{"formula": "Pb2SnNbO6", "sg": "P4/mmm", "xc": "LDA", "electronic density of states near the Fermi level (within about 0.2 eV) [states/eV per atom]": 0.368}
{"formula": "KTiOSe", "sg": "Pmm2", "case": "-1.5% biaxial strain in the (100) plane", "xc": "SCAN", "highest spin moment of any atom [μB]": 0.885}